TS of the protolysis PtCl2(CO)2(g) + CH3C(O)OH(g) → Pt(CH3C(O)O)Cl(CO)2(g) + HCl(g), singlet pathway, elementary step 2 of 2 | ωB97X-D3(BJ) | imaginary-mode wavenumber (magnitude) 534 cm-1 | q_Hirshfeld (first reactant fragment) 0.02 e
non-crystalline In-Ga oxide of metal composition In:Ga = 1:2, O atom (bonded to 2 In and 2 Ga; 2.77 Å from the defect) at interstitial H (charge -1; as H on metal; nearest metals Ga at 1.5 Å, Ga at 1.9 Å, Ga at 2.8 Å, In at 3.0 Å and Ga at 3.1 Å) | HSE06 on r2SCAN geometries (remark: such values missed their lab check; a learned potential made the glass; usually not the lowest form at this charge) | oxygen-17 quadrupolar coupling C_Q 2.91 MHz